First-principles data

We ran PBEsol on HSE06 geometries on an Os dopant on a Ti site (Os<sub>Ti</sub>) in rutile TiO<sub>2</sub> (q = 0, S = 1, near-D2h (mmm) point group) and found that its net unpaired spin on all oxygen atoms combined is 0.62 electrons, its net unpaired spin on all osmium atoms combined is 1.22 electrons and its net unpaired spin on all titanium atoms combined is 0.17 electrons.